Computed values

With transition-state theory with Eckart tunneling on PW6B95-D3(BJ)//ωB97X-D3(BJ), we obtain for the metathesis reaction SiHCl3 + SiH3N(CH3)2 → SiHCl2N(CH3)2 + SiH3Cl in the gas phase (remark: not checked against measurements; part of the path wasn't followed, so the barrier may be higher) a log₁₀ of the rate coefficient in cm³ molecule⁻¹ s⁻¹ at 100 °C in the high-pressure limit of -22.9, a log₁₀ of the rate coefficient in cm³ molecule⁻¹ s⁻¹ at 200 °C in the high-pressure limit of -21.4, a log₁₀ of the rate coefficient in cm³ molecule⁻¹ s⁻¹ at 300 °C in the high-pressure limit of -20.4 and a log₁₀ of the rate coefficient in cm³ molecule⁻¹ s⁻¹ at 400 °C in the high-pressure limit of -19.7.